DFT results

Within PET-OMat-S+D3(BJ) (machine-learned potential), InGa$_3$Al$_6$As$_6$Sb$_4$ (C2, no. 5) is found to have a B$_0$ of 60 GPa.

TaNbNi (Fmmm, no. 69) was studied in PET-OMat-S (machine-learned potential), where its B$_0$ equals 194 GPa.

AgSi2As3 (Cc) was studied in DFT-r2SCAN, where its B$_0$ equals 72 GPa.

Ru$_3$RhPt$_2$ (P3m1, no. 156) was studied in DFT-PBEsol, where its B$_0$ equals 311 GPa.

RuCuAl4 (P4/mmm) was studied in PET-OMAD-S (machine-learned potential), where its B$_0$ equals 104 GPa.

Within PET-OMat-S (machine-learned potential), Au$_{12}$ZnCu$_3$ (Im$\bar{3}$m, no. 229) is found to have a B$_0$ of 135 GPa.

Au$_8$AgIn$_2$ (Immm, no. 71) was studied in PET-MAD-S 1.6 (machine-learned potential), where its B$_0$ equals 98 GPa.

Within SevenNet-l3i5 (machine-learned potential), VMo$_6$ (R$\bar{3}$m, no. 166) is found to have a B$_0$ of 257 GPa.

Sc$_3$HfC$_2$Sb$_2$ (P3m1, no. 156) was studied in DFT-PBEsol, where its B$_0$ equals 115 GPa.

Within EAM (force field), Fe$_2$Pd$_6$Au (Fmmm, no. 69) is found to have a B$_0$ of 188 GPa.

Ta$_6$PdRhPt$_4$ (I4/mmm, no. 139) was studied in DFT-PBEsol, where its B$_0$ equals 263 GPa.

Within DFT-PBEsol, V$_3$CrMoAl (I4/mmm, no. 139) is found to have a B$_0$ of 197 GPa.

L12 PtAu$_3$ was studied in DFT-r2SCAN, where its B$_0$ equals 180 GPa.

Sc$_4$CoNi$_3$ (P4/mmm, no. 123) was studied in PET-OMat-S (machine-learned potential), where its B$_0$ equals 107 GPa.

Within SevenNet-0+D3(BJ) (machine-learned potential), K$_2$SrZn$_2$S$_4$ (C2/m, no. 12) is found to have a B$_0$ of 29 GPa.

Cd$_4$SeTe$_3$ (Amm2, no. 38) was studied in DFT-PBEsol, where its B$_0$ equals 44 GPa.

Within DFT-PBEsol, SrCa$_5$O$_6$ (C2/m, no. 12) is found to have a B$_0$ of 111 GPa.

Ca2ZnO3 (Immm) was studied in MACE-MPA-0 (machine-learned potential), where its B$_0$ equals 117 GPa.

Within DFT-HSE06, Pb$_2$ZrSnO$_6$ (R3, no. 146) is found to have a B$_0$ of 107 GPa.

Hf$_3$Ti$_4$C$_2$N$_5$ (R3m, no. 160) was studied in PET-OMat-S (machine-learned potential), where its B$_0$ equals 248 GPa.

Within SevenNet-l3i5 (machine-learned potential), SrPbTe$_2$ (P$\bar{3}$1m, no. 162) is found to have a B$_0$ of 29 GPa.

Pb7Ga2 (P-31m) was studied in PET-MAD-S 1.6 (machine-learned potential), where its B$_0$ equals 43 GPa.

Ga$_2$GeS (I$\bar{4}$2d, no. 122) was studied in MACE-MPA-0+D3(BJ) (machine-learned potential), where its B$_0$ equals 65 GPa.

MgIr$_2$Zn$_6$ (R$\bar{3}$m, no. 166) was studied in PET-OMat-S (machine-learned potential), where its B$_0$ equals 128 GPa.

Within DFT-HSE06, Ti$_4$Au$_4$Al$_3$Tl (P$\bar{4}$3m, no. 215) is found to have a B$_0$ of 129 GPa.

CsK$_2$InF$_4$ (Cm, no. 8) was studied in DFT-PBEsol, where its B$_0$ equals 19 GPa.

Within SevenNet-0+D3(BJ) (machine-learned potential), ZrHf2Se6 (P-31m) is found to have a B$_0$ of 36 GPa.

BaSrPt$_2$Te$_2$ (Imm2, no. 44) was studied in PET-MAD-S 1.6+D3(BJ) (machine-learned potential), where its B$_0$ equals 65 GPa.

Within DFT-PBEsol, Sc$_6$O$_3$N$_2$ (C2/m, no. 12) is found to have a B$_0$ of 168 GPa.

SrCaRhAgN (Pmmm) was studied in DFT-r2SCAN, where its B$_0$ equals 74 GPa.

Within DFT-PBEsol, YSc$_2$InN$_4$ (Imma, no. 74) is found to have a B$_0$ of 191 GPa.

CaAg$_6$Ga$_4$ (P$\bar{6}$m2, no. 187) was studied in PET-MAD-S 1.6 (machine-learned potential), where its B$_0$ equals 74 GPa.